Crystal, System, Theory, Remark, "Core-level W 4f7/2 binding energy (from the Fermi level, calibrated to one measured line) [eV]", Core-level W 4f7/2 binding-energy shift (relative to the substrate's own line) [eV], Initial-state part of the W 4f7/2 shift (relative to the substrate's own line) [eV], Final-state (screening) part of the W 4f7/2 shift (relative to the substrate's own line) [eV]
W(110) (clean surface), "surface W atom (bonded to H and 10 W, and to Si of the adsorbate; 0.1 Å above the adsorbate-free surface's top heavy atom; one of 2 alike) beside the adsorbed product of the step SiH3(NiPr2) → SiH3* + NiPr2*, surface coverage 0.88 nm⁻²", r2SCAN ΔSCF on r2SCAN+rVV10 geometries, "its lab check passed, but had no case like this; the product may have lower forms", 31.10, -0.29, -0.23, -0.06